Calculated properties

At the transition-state theory on HSE06-D3(BJ)//r²SCAN+rVV10 level, the reaction [C2H5O]* + MoOCl4 → Cl* + [C2H5O]MoOCl3 at a full inhibitor layer of ethanol (bound by EtOH + OH* → C2H5O* + H2O; 3.4 per nm²) on amorphous SiO₂ surface with an OH density of 4.1 nm⁻² (surface cell area 1.45 nm², p = 10 Pa) (remark: not checked against measurements; an unconfirmed saddle; one patch of a glass that a learned potential made; the slab has a lower form; with estimated vibrations) shows a log10 of the net turnover frequency in s⁻¹ at 250 °C, neglecting competing reactions of -5.5, a log10 of the net turnover frequency in s⁻¹ at 400 °C, neglecting competing reactions of -4.5 and a log10 of the net turnover frequency in s⁻¹ at 550 °C, neglecting competing reactions of -3.9.